DFT results

According to r2SCAN+rVV10, a (010) slab of mercury cadmium selenide Hg₃CdSe₄ in Pmn2₁ (HgCdSe₂-terminated, with Hg₂Se₂ beneath) has a change in distance of the outermost Se atoms from the slab midplane on relaxation of 0.26 Å, a change in distance of the outermost Cd atoms from the slab midplane on relaxation of -0.68 Å and a change in distance of the outermost Hg atoms from the slab midplane on relaxation of -0.66 Å.

According to r2SCAN meta-GGA, the (103) surface of NbPd3Zn2 in P4/mmm (ending in NbPd3Zn2 over NbPd3Zn2) has a change in distance of the outermost Nb atoms from the slab midplane on relaxation of -0.34 Å.

According to r2SCAN meta-GGA, a (100) slab of xenotime yttrium phosphate (O-terminated, with YPO₂ beneath) has a change in distance of the outermost O atoms from the slab midplane on relaxation of -0.02 Å.

According to r2SCAN+rVV10, a (0001) slab of SbSiSe₃ in R3̄ (terminated by 3 Se, with Si beneath) has a change in distance of the outermost Se atoms from the slab midplane on relaxation of 0.01 Å.

At the r2SCAN+rVV10 level, a (101̄) slab of cesium tetraiodomercurate in P2₁/m (Cs-terminated, with I beneath) shows a change in distance of the outermost Cs atoms from the slab midplane on relaxation of -0.18 Å.

At the r2SCAN meta-GGA level, a (010) slab of magnesium tin fluoride MgSn₂F₆ in P2₁/c (F-terminated, with F and SnF beneath) shows a change in distance of the outermost F atoms from the slab midplane on relaxation of -0.25 Å.

At the r2SCAN meta-GGA level, a (001) slab of scandium monoxide in Pmmn (O-terminated, with Sc beneath) shows a change in distance of the outermost O atoms from the slab midplane on relaxation of -0.18 Å.

At the r2SCAN+U level, a (110) slab of NaGe₂VO₆ in C2/c (O-terminated, with VO beneath) shows a change in distance of the outermost O atoms from the slab midplane on relaxation of 0.08 Å.

According to r2SCAN meta-GGA, a (001) slab of niobium iron phosphide NbFeP in Pnma (Fe-terminated, with P beneath) has a change in distance of the outermost Fe atoms from the slab midplane on relaxation of -0.26 Å.

According to r2SCAN meta-GGA, the (001) surface of CaCuO2 in Cmmm (ending in half a plane of Ca over CuO2) (remark: The ionisation energy lies outside the usual range, so it may be wrong) has a change in distance of the outermost Ca atoms from the slab midplane on relaxation of -0.39 Å.

At the r2SCAN meta-GGA level, a (010) slab of zinc tantalum oxide ZnTaO₃ in P1̄ (Ta-terminated, with a half-occupied layer of O and Zn beneath) shows a change in distance of the outermost Ta atoms from the slab midplane on relaxation of -0.75 Å.

According to r2SCAN+rVV10, a (0001) slab of Bi₂GeTe₄ in R3̄m (Te-terminated, with Bi beneath) has a change in distance of the outermost Te atoms from the slab midplane on relaxation of 0.00 Å.